{"formula": "NiCo2CaB2", "sg": "Cmmm", "xc": "DFT (r2SCAN)", "mass density [g/cm3]": 6.13, "energy above the lowest-energy combination of other phases [meV atom⁻¹]": 28, "energy of cohesion [eV atom⁻¹]": 5.03, "electronic density of states at the Fermi level N(EF) [per eV per atom]": 0.37}
{"formula": "copper disulphide", "sg": "R-3m", "xc": "DFT (r2SCAN)", "mass density [g/cm3]": 4.12, "energy above the lowest-energy combination of other phases [meV atom⁻¹]": 36, "energy of cohesion [eV atom⁻¹]": 3.42, "electronic density of states at the Fermi level N(EF) [per eV per atom]": 0.43, "measured": "CuS2 (pyrite type, Pa-3): density 4.24 g/cm³"}